DFT results

| Compound | Space group | Functional | Remark | Formation energy per atom [eV/atom] |
|---|---|---|---|---|
| SnPtS2Se2 | Pm | WC | doubtful: it includes the strain energy of another functional's geometry | -0.38 |